DFT results

We ran hybrid DFT (HSE06) on LiNaPb2Br4Cl2 (P1, #1) and found that its mean distance from Br to its 4 nearest neighbours is 2.960 Å.
When LiNaPb2Br5Cl (P1, #1) is calculated with hybrid DFT (HSE06), the mean distance from Br to its 4 nearest neighbours is 2.972 Å.